Simulation summary

Ca6MgIn (I4/mmm, #139) by DFT (r2SCAN) => permittivity at 633 nm (ε1) -8.2, permittivity at 633 nm (ε2) 4.7
Zr6PdC4 (Cmcm, #63) by DFT (r2SCAN) => permittivity at 633 nm (ε1) 2.4, permittivity at 633 nm (ε2) 13
Zr2Ir (Pnma, #62) by DFT (r2SCAN) => permittivity at 633 nm (ε1) 3.6, permittivity at 633 nm (ε2) 20
Zr8Zn (I4/mmm, #139) by DFT (r2SCAN) => permittivity at 633 nm (ε1) -7.5, permittivity at 633 nm (ε2) 19
Ti4Co3Ni (R-3m) by DFT (r2SCAN) => permittivity at 633 nm (ε1) 7.3, permittivity at 633 nm (ε2) 16
Mg3RhAg2In3 (P-62m, #189) by DFT (r2SCAN) => permittivity at 633 nm (ε1) -7.1, permittivity at 633 nm (ε2) 20
MgInAl2 (P4mm, #99) by DFT (r2SCAN) => permittivity at 633 nm (ε1) -50, permittivity at 633 nm (ε2) 23
Ba2Au4In3Bi (P-4m2, #115) by DFT (r2SCAN) => permittivity at 633 nm (ε1) -10, permittivity at 633 nm (ε2) 17
LaHfTaN3 (P21/m, #11) by DFT (r2SCAN) => permittivity at 633 nm (ε1) 4.1, permittivity at 633 nm (ε2) 9.5
SrMg2Zn2Sn2 (R-3m) by DFT (r2SCAN) => permittivity at 633 nm (ε1) 7.5, permittivity at 633 nm (ε2) 27
Y2RuPd (P4/mmm, #123) by DFT (r2SCAN) => permittivity at 633 nm (ε1) 0.56, permittivity at 633 nm (ε2) 13
TaNbPd (I4mm) by DFT (r2SCAN) => permittivity at 633 nm (ε1) -5.4, permittivity at 633 nm (ε2) 29
ScRh6Ir (Fm-3m, #225) by DFT (r2SCAN) => permittivity at 633 nm (ε1) -29, permittivity at 633 nm (ε2) 27
YHg3 (P63/mmc, #194) by DFT (r2SCAN) => permittivity at 633 nm (ε1) -13, permittivity at 633 nm (ε2) 14
PtZn6Ga12 (R-3, #148) by DFT (r2SCAN) => permittivity at 633 nm (ε1) -25, permittivity at 633 nm (ε2) 34
TiNi9Zn2 (P4/mmm, #123) by DFT (r2SCAN) => permittivity at 633 nm (ε1) -16, permittivity at 633 nm (ε2) 27